Task: estimate the r²SCAN on HSE06 geometries result for the O_i-C_Al complex in alpha-Al2O3 in No. 167 (charge +2, spin 1/2, about C1 symmetry, nucleus: O with 3 Al at 1.86 to 1.93 Å and 1 O at 2.08 Å, with the most spin) (remark: in a test radical the isotropic part was over 25% off the all-electron value).
Answer: isotropic ¹⁷O hyperfine coupling a -106 MHz and axial ¹⁷O hyperfine coupling b (A∥ = a + 2b) -115 MHz

Q: What does DD-PBE0 on HSE06 geometries give for C on O's site in alpha-quartz SiO2 in P3221 (charge +1, spin 1/2, about C1 symmetry, nucleus: O with 2 Si at 1.60 to 1.61 Å, 2.63 Å from the atom with the most spin) (remark: this charge is never the stable one)?
A: The isotropic ¹⁷O hyperfine coupling a is -25.0 MHz, the axial ¹⁷O hyperfine coupling b (A∥ = a + 2b) is -2.67 MHz, the quadrupole coupling eQVzz/h of ¹⁷O is -4.48 MHz and the net spin on the atom (in its Voronoi cell) is 0.020 electrons.

Task: estimate the r²SCAN on HSE06 geometries result for N on O's site in InGaZnO4 in P2/m (Ga and Zn ordered in rows, charge +1, spin 1, on the O site with 2 Ga and 2 Zn at a mean 1.99 Å, about Cs symmetry, nucleus: O with 2 Ga at 1.88 to 1.94 Å and 1 Zn at 2.05 Å, 2.83 Å from the atom with the most spin, mean of 2 alike) (remark: this charge is never the stable one; in a test radical the isotropic part was over 25% off the all-electron value).
Answer: isotropic ¹⁷O hyperfine coupling a -7.21 MHz and axial ¹⁷O hyperfine coupling b (A∥ = a + 2b) -5.47 MHz

Q: What does r²SCAN on HSE06 geometries give for the F_i-Al_Hf complex in m-HfO2 (charge -1, spin 1/2, about C1 symmetry, nucleus: O with 1 O at 2.07 Å, 3 Hf at 2.19 to 2.24 Å and 1 F at 2.36 Å, part of the defect and with the most spin) (remark: this charge is never the stable one; in a test radical the isotropic part was over 25% off the all-electron value)?
A: The isotropic ¹⁷O hyperfine coupling a is -88.4 MHz and the axial ¹⁷O hyperfine coupling b (A∥ = a + 2b) is -94.4 MHz.

Q: What does DD-PBE0 on HSE06 geometries give for a vacancy of N in Si2N2O in Cmc21 (charge -2, spin 1/2, about C1 symmetry, nucleus: O with 2 Si at 1.61 to 1.68 Å, 3.44 Å from the atom with the most spin)?
A: The isotropic ¹⁷O hyperfine coupling a is -9.58 MHz, the axial ¹⁷O hyperfine coupling b (A∥ = a + 2b) is -2.79 MHz, the quadrupole coupling eQVzz/h of ¹⁷O is -4.54 MHz and the net spin on the atom (in its Voronoi cell) is 0.018 electrons.

Q: What does DD-PBE0 on HSE06 geometries give for the As_Zr defect in monoclinic ZrO2 (charge 0, spin 1/2, about C1 symmetry, nucleus: O with 1 As at 2.15 Å and 3 Zr at 2.18 to 2.33 Å, 2.15 Å from the atom with the most spin) (remark: this charge is never the stable one)?
A: The isotropic ¹⁷O hyperfine coupling a is -56.4 MHz, the axial ¹⁷O hyperfine coupling b (A∥ = a + 2b) is -27.8 MHz, the quadrupole coupling eQVzz/h of ¹⁷O is -3.87 MHz and the net spin on the atom (in its Voronoi cell) is 0.175 electrons.

Task: estimate the HSE06 result for the Mn_Ga defect in β-Ga2O3 in No. 12 (charge +1, spin 3/2, on the Ga site with 6 O at a mean 2.00 Å, about Cs symmetry, nucleus: O with 2 Ga at 1.87 to 2.00 Å and 1 Mn at 1.88 Å, 1.88 Å from the atom with the most spin, mean of 2 alike).
Answer: isotropic ¹⁷O hyperfine coupling a -0.05 MHz, axial ¹⁷O hyperfine coupling b (A∥ = a + 2b) 4.27 MHz, quadrupole coupling eQVzz/h of ¹⁷O 5.97 MHz, field-gradient asymmetry η 0.63, net spin on the atom (in its Voronoi cell) 0.006 electrons and net p spin on the atom (in its PAW sphere) -0.007 electrons

Task: estimate the HSE06 result for the Ag_Zn defect in ZnO (charge +1, spin 1, about Cs symmetry, nucleus: O with 3 Zn at 2.02 Å and 1 Ag at 2.13 Å, 2.13 Å from the atom with the most spin, mean of 2 alike).
Answer: isotropic ¹⁷O hyperfine coupling a -26.1 MHz, axial ¹⁷O hyperfine coupling b (A∥ = a + 2b) -31.7 MHz, quadrupole coupling eQVzz/h of ¹⁷O -7.35 MHz, field-gradient asymmetry η 0.02, net spin on the atom (in its Voronoi cell) 0.402 electrons and net s spin on the atom (in its PAW sphere) 0.009 electrons